Simulation summary

[DFT (r2SCAN)] Ru2CaGe2 [Fddd, #70]: mean interband ε2 from 800 to 2500 nm = 21
[DFT (r2SCAN)] RhRuTiHf [P4mm, #99]: mean interband ε2 from 800 to 2500 nm = 29
[DFT (r2SCAN)] CuP [Cmcm]: mean interband ε2 from 800 to 2500 nm = 9.5
[DFT (r2SCAN)] HfSi [Cmcm, #63]: mean interband ε2 from 800 to 2500 nm = 38
[DFT (r2SCAN)] InLaGe [Cmcm, #63]: mean interband ε2 from 800 to 2500 nm = 22
[DFT (r2SCAN)] Sc6SnAs3P2 [C2/m]: mean interband ε2 from 800 to 2500 nm = 15
[DFT (r2SCAN)] SnIn3La4 [I4/mmm, #139]: mean interband ε2 from 800 to 2500 nm = 40
[DFT (r2SCAN)] PtLuAs [P63/mmc, #194]: mean interband ε2 from 800 to 2500 nm = 24
[DFT (r2SCAN)] Ru5Sc6Ge [Immm, #71]: mean interband ε2 from 800 to 2500 nm = 44
[r²SCAN+rVV10] IrLa6P2S3 [C2/m, #12]: mean interband ε2 from 800 to 2500 nm = 15
[DFT (r2SCAN)] Zr2PtP [P21/m]: mean interband ε2 from 800 to 2500 nm = 32
[DFT (r2SCAN)] Ga3MoTi4 [I4/mmm, #139]: mean interband ε2 from 800 to 2500 nm = 29
[DFT (r2SCAN)] Ir2Co3 [C2/m, #12]: mean interband ε2 from 800 to 2500 nm = 52
[r²SCAN+rVV10] ordered CoTe1.5Se0.5 [C2/m, #12]: mean interband ε2 from 800 to 2500 nm = 25
[r²SCAN+rVV10] CuNb2S6 [C2/m]: mean interband ε2 from 800 to 2500 nm = 10
[DFT (r2SCAN)] Ru5V4Ta [P4/mmm, #123]: mean interband ε2 from 800 to 2500 nm = 43